In3AlP3As (space group Amm2, orthorhombic), under biaxial strain of +2.4% in the (010) plane / DFT (PBEsol) / atomic volume: 25.5 Å³/atom
MgGaAlS3Te (space group P1, triclinic) / PBEsol+D3 / heat of formation: -0.99 eV atom⁻¹